DFT results

SnPbCa₂Si₂O₁₀ [No. 2]
functional: B3LYP
E_f: -2.50 eV atom⁻¹

K2NiF4-type Ca₂SiO₄
functional: r²SCAN
E_f: -3.17 eV atom⁻¹
experiment: Ca2SiO4 (larnite, P21/c): formation enthalpy -2307 kJ/mol (298 K)

CoGe [No. 189]
functional: r²SCAN
E_f: -0.07 eV atom⁻¹

Ba4Nb2O9 [P2/c]
functional: MS2
E_f: -3.00 eV atom⁻¹

Zn3BeSe4 [P-43m]
functional: r2SCAN+rVV10
E_f: -0.84 eV atom⁻¹

BaPtZn [P63/mmc]
functional: r²SCAN
E_f: -0.74 eV atom⁻¹

Mg₈IO₃₁S₇F [No. 8]
functional: r2SCAN0
E_f: -2.06 eV atom⁻¹

HfLi₂N₂ [No. 166]
functional: r²SCAN
E_f: -1.31 eV atom⁻¹

ThIrIn [P-62m]
functional: r²SCAN
E_f: -0.87 eV atom⁻¹

Ta₂₅CsTe₆Se₄ [No. 81]
functional: r2SCAN+rVV10
E_f: -0.32 eV atom⁻¹

Hf₃TiO₁₈As₄ [No. 8]
functional: r²SCAN
E_f: -2.43 eV atom⁻¹

Hf₃ScP₄ [No. 221]
functional: r2SCAN+rVV10
E_f: -1.49 eV atom⁻¹

ScMg2Ir2 [I4/mmm]
functional: r²SCAN
E_f: -0.66 eV atom⁻¹

Ti₃₃Ge₂Si₁₃ [No. 22]
functional: r²SCAN
E_f: -0.63 eV atom⁻¹

MoTeSe [No. 12]
functional: rev-vdW-DF2
E_f: -0.45 eV atom⁻¹

CsGaTe2 [I4/mcm]
functional: r²SCAN
E_f: -0.86 eV atom⁻¹

Pd15Se2 [Pmmm]
functional: r²SCAN
E_f: -0.05 eV atom⁻¹

Ti₄HfO₁₀ [No. 136]
functional: r²SCAN
E_f: -3.39 eV atom⁻¹

Ga₃As₂P [No. 36]
functional: HSE06+D3
E_f: -0.44 eV atom⁻¹

Th₃CaCN₃ [No. 221]
functional: HSEsol
E_f: -1.29 eV atom⁻¹

MoVTlO₆ [No. 2]
functional: GGA-PBEsol
E_f: -1.97 eV atom⁻¹

rhombohedral AlNdO₃
functional: r²SCAN
E_f: -3.60 eV atom⁻¹
experiment: formation enthalpy -1794.1 kJ/mol (perovskite, 298 K)

Na₄Sb₂O₅ [No. 1]
functional: r²SCAN
E_f: -1.62 eV atom⁻¹

Sn₄Ga₅Ti₁₅ [No. 46]
functional: r²SCAN
E_f: -0.47 eV atom⁻¹

HfCr₂InK₂S₈ [No. 12]
functional: r²SCAN
E_f: -1.23 eV atom⁻¹

Co₃Th [No. 166]
functional: r²SCAN
E_f: -0.04 eV atom⁻¹

Nb4V3Cr3Si2 [P-6m2]
functional: r²SCAN
E_f: -0.30 eV atom⁻¹

V₁₇LuB₃₆ [No. 191]
functional: r²SCAN
E_f: -0.76 eV atom⁻¹

TlLi₂CsSiO₄ [No. 46]
functional: r2SCAN+rVV10
E_f: -2.20 eV atom⁻¹

Cr₉NiCa₁₀O₄₀ [No. 119]
functional: r2SCAN+U
E_f: -2.31 eV atom⁻¹

bcc Hf
functional: r²SCAN
E_f: 0.21 eV atom⁻¹

MoVZn₂RbO₈ [No. 2]
functional: r²SCAN
E_f: -2.14 eV atom⁻¹